Simulation summary

At the r2SCAN+rVV10 level, a lone Ta adatom at a square-microfaceted A step on Au(111) (remark: the adatom is metastable, as it's lower once it enters or rearranges the surface) shows an energy at the lower step edge relative to the terrace of -1.569 eV.